An ordered monolayer of the carboxylic acid C9H18O2 (R-COOH → RCOO* + ½ H2, R = octyl) on bare Nb(110) (4.34 molecules per nm², 1 per cell) was studied in r²SCAN+rVV10 on rev-vdW-DF2 geometries (remark: not checked against measurements), where its work function Φ of the uncoated substrate equals 4.68 eV.
a regular Si-O bond near the interface of orthorhombic Hf0.5Zr0.5O2(100) on amorphous SiO2 (0.1 Å into the amorphous SiO2 from interface 2, total charge 0, reaction: among the atoms of Si-O + H2, a step that breaks Si-O and H-H and forms Zr-O, Si-H and O-H) was studied in HSE06 hybrid DFT (remark: one path at one site in one model; a more direct path may be much lower; not checked against measurements), where its forward activation energy equals 2.67 eV and its back-reaction barrier, E_b,rev equals 0.84 eV.
Within ωB97X-D3(BJ), the reactant-complex minimum on the gas-phase potential energy surface for the silylation PtCl2(CO)2 + Si2Cl6 → Pt(SiCl3)Cl(CO)2 + SiCl4 (singlet) is found to have a r(Si–Cl) for the bond made in the reaction of 5.38 angstrom and a Mayer bond order for the silicon–chlorine bond established in the course of the reaction of 0.00.
Within transition-state theory on RPBE//r²SCAN+rVV10, the reaction Si2H6(g) → SiH3* + SiH3* (dissociative adsorption) at two top atoms that face each other across a trough (bare Si and bare Si) on otherwise H-terminated Si(110) (1.25 nm² cell) (remark: r2SCAN+rVV10 missed its lab check on barriers; a barrierless path may exist) is found to have a log10 of the rate in s⁻¹ per unoccupied site for gas-phase reactant at 1 Torr crossing the barrier at 400 °C of -5.1, a log10 of the rate in s⁻¹ per unoccupied site for gas-phase reactant at 1 Torr crossing the barrier at 600 °C of -3.3, a log10 of the rate in s⁻¹ per unoccupied site for gas-phase reactant at 1 Torr crossing the barrier at 800 °C of -2.1 and a log10 of the rate in s⁻¹ per unoccupied site for gas-phase reactant at 1 Torr crossing the barrier at 1000 °C of -1.3.
Ti on Al's site next to Zr on Al's site in wurtzite AlN (P63mc) (charge +1, spin 1/2, about Cs symmetry, nucleus: N with 2 Al at 1.87 Å, 1 Zr at 2.03 Å and 1 Ti at 2.07 Å, 2.07 Å from the atom with the most spin) was studied in PBEsol on HSE06 geometries, where its ¹⁴N isotropic hyperfine coupling constant equals -3.70 MHz, its dipolar hyperfine coupling T of ¹⁴N (A∥ = A_iso + 2T) equals 1.83 MHz, its ¹⁴N nuclear quadrupole coupling constant equals -1.05 MHz and its Voronoi atomic spin population ρ equals 0.053 electrons.
Within HSE06 hybrid DFT, Pt_Al in α-alumina (R-3c, #167) (charge -1, spin 1, about C3 symmetry, nucleus: Al with 6 O at 1.89 to 1.95 Å, 2.71 Å from the atom with the most spin) (remark: the isotropic part lacks core polarization) is found to have a ²⁷Al Fermi contact coupling A_iso of -3.27 MHz and a ²⁷Al dipolar hyperfine coupling b (A_∥ = a_iso + 2b) of 0.66 MHz.
Within DD-PBE0 on HSE06 geometries, Cu_Si in 3C-silicon carbide (F-43m, #216) (3C polytype, charge +1, spin 1, about C3v symmetry, nucleus: C with 3 Si at 1.89 Å and 1 Cu at 2.03 Å, 2.03 Å from the atom with the most spin) is found to have a carbon-13 contact hyperfine coupling of 1.92 MHz, an axial component b of the carbon-13 hyperfine tensor (A∥ = a + 2b) of -1.37 MHz and a Voronoi atomic spin population ρ of 0.020 electrons.
The reaction SiH4(g) → SiH3* + H* (dissociative adsorption) at two atoms of one trimer (bare As and bare As) on bare GaAs(111)B surface in its (2×2) phase (1.66 nm² cell) was studied in HSE06-D3(BJ)//r²SCAN+rVV10 (remark: r2SCAN+rVV10 missed its lab check on barriers; a lower path may exist), where its energy barrier measured from the adsorbed state equals 2.02 eV, its transition state energy with respect to the isolated reactants equals 1.63 eV and its E_a,overall (largest energy increase from any state to a later one) equals 2.02 eV.
Within rev-vdW-DF2, Rh substituting for one Si atom at a depth of 1.5 Å in Si-terminated IrSi(011) (axes b < a < c) (remark: this method missed its lab check on pure metals; a whole plane shifted sideways, so it may depend on the slab's size; reference state: a whole plane shifted sideways, so it may depend on the slab's size) is found to have an energy of the impurity at this site relative to the same kind of site 4.5 Å deep (negative means more stable here) of -0.44 eV.
Within rev-vdW-DF2, the band of the rock of CH3 bonded to N (the highest in wavenumber of 4 such; one mode per cell) at the reacting site after the step SiMe3(NMe2) → SiMe3* + NMe2* on bare Ge(100), with buckled dimers (p(2×2)) (1.3 nm² cell) (remark: the product may have lower forms) is found to have a harmonic frequency ω of 1211 cm⁻¹.
Within rev-vdW-DF2, an ordered monolayer of the carboxylic acid C13H10O2 (R-COOH → RCOO* + H*, R = biphenyl-4-yl, H* on a surface anion) on bare rutile SnO2(110) (4.66 molecules per nm², 2 per cell) (remark: not checked against measurements; sensitive to the slab's thickness; not every molecule is bonded to the surface; protons moved, so the layer isn't quite the equation's product) is found to have a ΔE_rxn per molecule (vs uncoated surface + gas, negative if favourable) of -2.51 eV and an energy change per unit area on reaction of the gas with the uncoated surface (negative if energy is released) of -11.7 eV/nm².
An O atom (bonded to 3 Ga; 1.56 Å from the defect) at interstitial H (charge +1; as a hydroxyl; nearest metals Ga at 2.4 Å, Zn at 2.5 Å, Zn at 2.5 Å, Ga at 2.6 Å and Ga at 2.8 Å) in amorphous Ga-Zn oxide (Ga:Zn = 5:1) was studied in LAK on r²SCAN geometries (remark: such values missed their lab check; a learned potential made the glass; the sign means little, as η is near 1), where its ¹⁷O C_Q equals -3.57 MHz.
An O atom (neighbours Zn at 1.93 Å (which has 4 O), In at 2.10 Å (5 O), In at 2.18 Å (6 O), In at 2.22 Å (6 O)) in amorphous In-Ga-Zn oxide (In:Ga:Zn = 3:1:1) (defect-free, quenched sample 5) was studied in HSE06 ΔSCF on r²SCAN geometries (remark: not checked against measurements; a learned potential made the glass), where its ΔBE(O 1s) relative to the O mean in the defect-free film equals 0.25 eV.
Within r²SCAN + harmonic transition-state theory, an O vacancy near the interface of SiO2 on the polar faces of GaN (1.8 Å into the amorphous SiO2 from interface 2, the N face, (000-1), of GaN against SiO2, total charge +1, reaction: H in the O vacancy → the vacancy + H on a nearby anion) (remark: one path at one site in one model; only H's modes are counted; no tunnelling; not checked against measurements) is found to have a KIE (k_H/k_D) of the forward reaction at 125 °C of 2.3, a KIE (k_H/k_D) of the forward reaction at 400 °C of 1.8, a k_r,H/k_r,D at 125 °C of 4.5 and a k_r,H/k_r,D at 400 °C of 2.6.
Within r2SCAN meta-GGA, an In atom (with a share of the trapped electrons; neighbours O at 2.03, 2.14 and 2.19 Å; nearest metal Ga at 2.53 Å; 3.4 Å from the defect) at interstitial H (charge -1; as a hydroxyl; nearest metals Ga at 2.5 Å, Ga at 2.7 Å, In at 2.7 Å, In at 2.7 Å and Zn at 2.8 Å) in amorphous 1:4:1 indium-gallium-zinc oxide (remark: such values missed their lab check, which had only other elements; a learned potential made the glass; metals trap two of the electrons, and in HSE06 such forms are almost never as stable as charge +1; includes a lasting rearrangement of the glass) is found to have a ¹¹⁵In quadrupolar coupling constant C_Q of -414 MHz and an EFG tensor asymmetry of 0.71.
Within DD-RSH-CAM, Si_i in cubic cadmium telluride (remark: a lower state may be missing; this method missed its lab check) is found to have a lowest thermodynamically stable charge state of 0.00 e.